| crystal | functional | remark | thermochemical threshold energy at 0 K [eV] |
|---|---|---|---|
| the gas-phase dissociative ionization e⁻ + AlCl(NH2) → AlCl + NH2⁺ + 2 e⁻ | PBE0-D3(BJ)//ωB97X-D3(BJ) | not checked against measurements | 13.61 |